Computed values

Calculations on Al6Zn8Cu3Ca2 (space group R-3m, #166) with r²SCAN (remark: metallic, and in good metals electrons carry most of the heat) yield an electron thermal conductivity ke at room temperature (WF law) of 50.00 W/m-K, a Debye velocity vD of 3.73 km s⁻¹, a maximum speed of sound in any direction of 5.76 km s⁻¹, a speed of the slowest acoustic mode in its slowest direction of 3.23 km s⁻¹, an acoustic impedance Z (polycrystal) of 29.9 MRayl and a Cahill minimum thermal conductivity κ_min at room temperature of 0.96 W/m-K.